With r²SCAN, we obtain for CeEr3S6 (P21/m) a DOS effective mass md* of the conduction band of 0.53 m_e, a conduction band effective density of states Nc at 300 K of 9.8e+18 cm^-3, a gap to the next-higher conduction band in the same spin channel of 0.33 eV, a spin splitting between the conduction band edges of 0.13 eV, a hole density-of-states effective mass of 20 m_e and a Nv at 300 K of 2.2e+21 cm^-3.
With r²SCAN, we obtain for Mg2Ir2Ge3 (C2/m, monoclinic) a plasma energy of 4.68 eV, a r.m.s. Fermi speed of 7.41 ×10⁵ m/s, a λ × ρ0 of 18.2 ×10⁻¹⁶ Ω m², a min. plasma freq. of 3.71 eV, a largest intraband plasma frequency of 5.49 eV and a ρλ along the most favorable axis of 14.2 ×10⁻¹⁶ Ω m².